Calculated properties

[r2SCAN on HSE06 geometries] wurtzite aluminum nitride [#186], nitrogen–boron defect pair (Nᵢ–B_Al), charge +2, spin 1/2, about Cs symmetry, nucleus: Al with 4 N at 1.85 to 1.94 Å, 2.74 Å from the atom with the most spin, mean of 2 alike: ²⁷Al nuclear quadrupole coupling constant (NQCC) = 8.23 MHz, spin-up minus spin-down electron count in the atom's Voronoi cell = 0.018 electrons